DFT results

crystal, symmetry, functional, result
TiMo3Si8 (titanium molybdenum silicide), "Pm, #6", r²SCAN, density 5.434 g/cm3; avg. NN distance rNN 2.489 Å; lattice parameter a 6.110 Å; unit-cell edge length b 3.295 Å; c lattice constant 8.506 Å; lattice parameter β (conventional cell) 90.25 deg
Hf3Ta2CrN6 (hafnium tantalum chromium nitride), "P3m1, #156", GGA-PBEsol, density 13.52 g/cm3; avg. NN distance rNN 2.174 Å; lattice parameter a 3.020 Å; c lattice constant 16.07 Å; average distance from the Cr site to its 6 nearest neighbors 2.126 Å